CuAl2B6 in C2/m, -2.4% biaxial strain in the (001) plane by DFT (PBEsol) → largest Al–ligand distance in the first coordination shell 2.483 Å, strain perpendicular to the (001) plane 2.900 %
GaAl₃O₆ (gallium aluminum oxide) in No. 8, uniaxial strain ε = +0.8% along [001] by DFT (PBEsol) → largest Al–ligand distance in the first coordination shell 2.018 Å, average transverse strain -0.261 %
La2AlInGeSi in Imm2, -1.5% uniaxial strain along [100] by DFT (PBEsol) → largest Al–ligand distance in the first coordination shell 2.442 Å, average transverse strain 0.486 %
Al₄P₂AsSb in No. 25, P = 1.5 GPa by DFT (PBE) → largest Al–ligand distance in the first coordination shell 2.622 Å, volumetric change -2.076 %
InAlPSb in No. 25, uniaxial strain ε = +2.4% along [001] by DFT (PBEsol) → largest Al–ligand distance in the first coordination shell 2.642 Å, average transverse strain -0.791 %
In4AlGaAs2Sb4 in Cm, +1% biaxial strain in the (010) plane by DFT (PBEsol) → largest Al–ligand distance in the first coordination shell 2.669 Å, strain perpendicular to the (010) plane -0.649 %
Ag₂CuAl₂ intermetallic in No. 71, under biaxial strain of +1% in the (001) plane by DFT (PBE) → largest Al–ligand distance in the first coordination shell 3.011 Å, strain perpendicular to the (001) plane -0.656 %
AlTaO₄ (aluminum tantalum oxide) in No. 60, under biaxial strain of -0.8% in the (010) plane by DFT (PBEsol) → largest Al–ligand distance in the first coordination shell 1.921 Å, strain perpendicular to the (010) plane 0.664 %
InGaAlN₃ (indium gallium aluminum nitride) in No. 8, under biaxial strain of -2.4% in the (010) plane by DFT (PBE) → largest Al–ligand distance in the first coordination shell 1.957 Å, strain perpendicular to the (010) plane 1.834 %
CoRh₂CuAl₈ intermetallic in No. 65, under biaxial strain of -3% in the (100) plane by DFT (PBE) → largest Al–ligand distance in the first coordination shell 2.935 Å, strain perpendicular to the (100) plane 1.747 %
InAl₃P₂As₂ in No. 25, under biaxial strain of -1.5% in the (010) plane by DFT (PBEsol) → largest Al–ligand distance in the first coordination shell 2.449 Å, strain perpendicular to the (010) plane 1.073 %
Pb₂AlNbO₆ (lead aluminum niobium oxide) in No. 25 by DFT-LDA → largest Al–ligand distance in the first coordination shell 2.004 Å
YAlO3 in Imma, -2% biaxial strain in the (001) plane by DFT (PBEsol) → largest Al–ligand distance in the first coordination shell 1.879 Å, strain perpendicular to the (001) plane 1.126 %
AlB₂N₃ in No. 63, P = 4 GPa by rev-vdW-DF2 → largest Al–ligand distance in the first coordination shell 1.816 Å, volumetric change -8.271 %
GaAl₇As₈ (gallium aluminum arsenide) in No. 12, uniaxial strain ε = -2.25% along [100] by DFT (PBEsol) → largest Al–ligand distance in the first coordination shell 2.928 Å, average transverse strain 0.607 %
La₂YAl₃O₉ (lanthanum yttrium aluminum oxide) in No. 65 by DFT (PBE) → largest Al–ligand distance in the first coordination shell 1.910 Å